DFT results

CoH3Sc in Cmcm
functional: r2SCAN
remark: doubtful: the average over energy may be far from the value at the Fermi level itself, and can even change the other way
electronic DOS in a window of about ±0.4 eV centered on the Fermi energy: 0.240 states/eV per atom

IrNb6Sn in Pm-3, Zn_Sn, 1 out of 4
functional: HSE06
electronic DOS in a window of about ±0.4 eV centered on the Fermi energy: 0.721 states/eV per atom

hexagonal B2Ti
functional: rMS-RPBEl
electronic DOS in a window of about ±0.4 eV centered on the Fermi energy: 0.138 states/eV per atom

In2Pd3S2 in R-3m, Se_S, 1 out of 8
functional: SG4
electronic DOS in a window of about ±0.4 eV centered on the Fermi energy: 0.425 states/eV per atom

6R-TaSe2 in R3m
functional: v2-sregTM
electronic DOS in a window of about ±0.4 eV centered on the Fermi energy: 0.547 states/eV per atom

W5Cr3N8 in P3m1, Ti substituting for Cr (site 1 of 3), 16.7% Ti
functional: WC
electronic DOS in a window of about ±0.4 eV centered on the Fermi energy: 0.492 states/eV per atom
spin polarisation near the Fermi level: 19.72 %
net spin magnetization integrated over the cell: 9.518 μB
maximum local spin moment: 1.890 μB

Ba3Nb2O9Ti in P-3m1, v_Ba^0 (site 1 of 2), 30-atom supercell
functional: r²SCAN-L
electronic DOS in a window of about ±0.4 eV centered on the Fermi energy: 0.189 states/eV per atom

AlCa4Cu3 in Pmm2, Ag_Cu (site 1 of 3), 1 out of 12
functional: HISS
electronic DOS in a window of about ±0.4 eV centered on the Fermi energy: 0.515 states/eV per atom